Crystal  Symmetry  Case  Theory  Energy of formation [eV per atom]
K2 Li2 S5 Zn3  #82  -  r2SCAN meta-GGA  -1.2
N6 Pb2 Sc5 Ti2  #194  -  r2SCAN+rVV10  -1.7
Au2 C2 Nb2 Ta1  #166  -  r2SCAN meta-GGA  -0.5
Al1 Co6 Ga7 Ir4 Zn2  #12  -  DFT (PBEsol)  -0.4
Ca2 Ge3 Th3  #193  -  DFT (PBEsol)  -0.6
Cs1 Hf2 Lu1 O6  #162  -  r2SCAN meta-GGA  -3.4
Ba4 Hf1 O6  #167  -  r2SCAN meta-GGA  -3.1
HeTa4P  I422  no spin  r2SCAN meta-GGA  0.3
RaBa23Bi15O60(NO4)  R3m  -  r2SCAN meta-GGA  -1.9
F3 O3 Ta1 Zr1  #62  -  r2SCAN+rVV10  -3.6
Sn(CN2)2  Pbcn  -  r2SCAN meta-GGA  0.1
Ta2VO3(AsO4)3  Cc  -  r2SCAN+D4  -2.1